{"formula": "CsPdCl3", "sg": "Ibam", "xc": "r²SCAN+rVV10", "mean Bader basin volume (Cs) [Å³]": 36.0, "mean Bader basin volume (Pd) [Å³]": 22.0, "mean Bader basin volume (Cl) [Å³]": 30.1}
{"formula": "TaWMn4", "sg": "P-3m1", "xc": "r²SCAN", "mean Bader basin volume (Ta) [Å³]": 15.7, "mean Bader basin volume (W) [Å³]": 17.9, "mean Bader basin volume (Mn) [Å³]": 12.3}
{"formula": "BaSrCoWO6", "sg": "R3m", "xc": "r²SCAN+U", "mean Bader basin volume (Ba) [Å³]": 20.6, "mean Bader basin volume (Sr) [Å³]": 16.6, "mean Bader basin volume (Co) [Å³]": 8.8, "mean Bader basin volume (W) [Å³]": 8.3, "mean Bader basin volume (O) [Å³]": 12.6}
{"formula": "CaPdIn3", "sg": "Pnma", "xc": "r²SCAN", "mean Bader basin volume (Ca) [Å³]": 15.6, "mean Bader basin volume (Pd) [Å³]": 22.9, "mean Bader basin volume (In) [Å³]": 26.6}
{"formula": "Ca2MgMoN4", "sg": "Pmn2_1", "xc": "r²SCAN", "mean Bader basin volume (Ca) [Å³]": 13.2, "mean Bader basin volume (Mg) [Å³]": 5.7, "mean Bader basin volume (Mo) [Å³]": 12.1, "mean Bader basin volume (N) [Å³]": 19.5}
{"formula": "C6H6N4S2", "sg": "P2_1/c", "xc": "r²SCAN+rVV10", "mean Bader basin volume (C) [Å³]": 8.9, "mean Bader basin volume (H) [Å³]": 4.0, "mean Bader basin volume (N) [Å³]": 15.4, "mean Bader basin volume (S) [Å³]": 23.8}
{"formula": "Zn2Mo3O8", "sg": "P6_3mc", "xc": "r²SCAN+U", "mean Bader basin volume (Zn) [Å³]": 9.6, "mean Bader basin volume (Mo) [Å³]": 9.9, "mean Bader basin volume (O) [Å³]": 11.8}
{"formula": "Hf3Pd2PtGa3", "sg": "P-6", "xc": "r²SCAN", "mean Bader basin volume (Hf) [Å³]": 13.7, "mean Bader basin volume (Pd) [Å³]": 20.6, "mean Bader basin volume (Pt) [Å³]": 23.8, "mean Bader basin volume (Ga) [Å³]": 15.9}
{"formula": "Au3In3Sb", "sg": "R-3", "xc": "r²SCAN", "mean Bader basin volume (Au) [Å³]": 26.6, "mean Bader basin volume (In) [Å³]": 22.4, "mean Bader basin volume (Sb) [Å³]": 25.3}
{"formula": "C14H10", "sg": "P21", "xc": "r²SCAN+rVV10", "mean Bader basin volume (C) [Å³]": 11.1, "mean Bader basin volume (H) [Å³]": 6.6}
{"formula": "LaPdAl", "sg": "P-62m", "xc": "r²SCAN", "mean Bader basin volume (La) [Å³]": 22.2, "mean Bader basin volume (Pd) [Å³]": 27.4, "mean Bader basin volume (Al) [Å³]": 16.5}
{"formula": "SrMn2As2", "sg": "I4/mmm", "xc": "r²SCAN", "mean Bader basin volume (Sr) [Å³]": 20.2, "mean Bader basin volume (Mn) [Å³]": 13.9, "mean Bader basin volume (As) [Å³]": 30.6}
{"formula": "Na2YNpTe4", "sg": "P2/m", "xc": "r²SCAN+rVV10", "mean Bader basin volume (Na) [Å³]": 10.1, "mean Bader basin volume (Y) [Å³]": 16.6, "mean Bader basin volume (Np) [Å³]": 23.6, "mean Bader basin volume (Te) [Å³]": 48.8}
{"formula": "CuNiCoS4", "sg": "Imma", "xc": "r²SCAN", "mean Bader basin volume (Cu) [Å³]": 13.3, "mean Bader basin volume (Ni) [Å³]": 9.2, "mean Bader basin volume (Co) [Å³]": 8.9, "mean Bader basin volume (S) [Å³]": 18.8}
{"formula": "Sc3Nb3Ru10B4", "sg": "Amm2", "xc": "r²SCAN", "mean Bader basin volume (Sc) [Å³]": 9.9, "mean Bader basin volume (Nb) [Å³]": 12.7, "mean Bader basin volume (Ru) [Å³]": 17.1, "mean Bader basin volume (B) [Å³]": 7.9}
{"formula": "WRuZn", "sg": "P4/nmm", "xc": "r²SCAN", "mean Bader basin volume (W) [Å³]": 14.4, "mean Bader basin volume (Ru) [Å³]": 16.6, "mean Bader basin volume (Zn) [Å³]": 12.2}